When Sn2BaS5 (Pccn, #56) is calculated with DFT (PBEsol), the calculated minimum direct band gap is 1.57 eV.
We ran G0W0@PBE on defect chalcopyrite zinc indium telluride (cell and ions relaxed in r2SCAN+rVV10) and found that its calculated minimum direct band gap is 1.72 eV. When ZnIn2Te4 (I-4) is measured, the smallest direct gap is 1.87 eV (reflectivity).